First-principles data

## purple plague (AuAl2), neutral vacant Al site (Va_Al), Au-rich case, periodic cell with 24 atoms
PET-OMat-S (machine-learned potential) results
defect formation enthalpy ΔHf: 0.80 eV

## rock-salt PbSe [Fm-3m, no. 225], neutral Se-on-Pb antisite (Se_Pb), Pb-rich case, periodic cell with 32 atoms
TPSS results
remark: doubtful: it includes the strain energy of another functional's geometry
defect formation enthalpy ΔHf: 3.86 eV

## MgCu2-type ScAl2, neutral Al-on-Sc antisite (Al_Sc), Sc-rich case, periodic cell with 24 atoms
DFT (PBEsol) results
defect formation enthalpy ΔHf: 2.45 eV

## YSc2InN4 [C2/m, no. 12], neutral Sc-on-Y antisite (Sc_Y), vs. pure elements, 32 atoms/cell
optB88-vdW results
remark: doubtful: it includes the strain energy of another functional's geometry
defect formation enthalpy ΔHf: -0.40 eV

## Sc2BC2 [I4/mmm, no. 139], neutral He at an interstitial site (He_i), vs. pure elements, 25 atoms/cell
PET-OMat-S (machine-learned potential) results
defect formation enthalpy ΔHf: 2.05 eV

## Ga3Al3P5As [P3m1, no. 156], neutral vacant Ga site (Va_Ga) (site 3 of 3), vs. pure elements, 36 atoms/cell
WC results
remark: doubtful: it includes the strain energy of another functional's geometry
defect formation enthalpy ΔHf: 4.09 eV

## Zr3CN2 [I4/mmm, no. 139], neutral vacant Zr site (Va_Zr) (next to 1 C and 5 N), vs. pure elements, 30 atoms/cell
DFT (PBEsol) results
defect formation enthalpy ΔHf: 4.45 eV

## ordered Cd0.5Hg0.5Te [P1, no. 1], neutral vacant Hg site (Va_Hg) (2-fold site), vs. pure elements, 24 atoms/cell
TPSS results
remark: doubtful: it includes the strain energy of another functional's geometry
defect formation enthalpy ΔHf: 0.84 eV